First-principles data

Crystal & Space group & Case & Method & Result \\
\hline
orthorhombic hafnium vanadium carbide (HfV$_{3}$C$_{4}$) & #25 & - & r2SCAN & softest optical mode frequency at q = 0 (negative if unstable) 107.2 1/cm \\
orthorhombic intermetallic CaLaPdCu & #38 & - & SevenNet-0 (machine-learned potential) & softest optical mode frequency at q = 0 (negative if unstable) 58.55 1/cm \\
orthorhombic intermetallic BaPdBi$_{2}$ & #63 & - & r2SCAN & softest optical mode frequency at q = 0 (negative if unstable) 26.84 1/cm \\
trigonal intermetallic Cu$_{2}$Al$_{3}$ & #164 & +3.6% shear deformation between [11$\bar{2}$0] and [0001] & r2SCAN & softest optical mode frequency at q = 0 (negative if unstable) 129.6 1/cm \\
rhombohedral SrSb$_{2}$HfO$_{6}$ & #146 & - & PBEsol & softest optical mode frequency at q = 0 (negative if unstable) 60.57 1/cm; one-third of the trace of the high-frequency dielectric tensor 4.304; mean long-wavelength refractive index 2.075; birefringence (n$_{e}$ − n$_{o}$) -0.092 \\
monoclinic Mg$_{2}$ZnC$_{3}$N$_{6}$ & #12 & pressurized to 16 GPa & N12 & softest optical mode frequency at q = 0 (negative if unstable) 154.6 1/cm \\
hexagonal hafnium niobium nitride (HfNb$_{5}$N$_{6}$) & #187 & - & MACE-MPA-0 (machine-learned potential) & softest optical mode frequency at q = 0 (negative if unstable) 82.35 1/cm \\
cubic intermetallic TiAuZn$_{2}$ & #216 & - & PBEsol & softest optical mode frequency at q = 0 (negative if unstable) 120.5 1/cm; dimensionless electron–phonon coupling λ$_{el}$-ph 0.497; electronic mean free path at T = 300 K 3.685 nm \\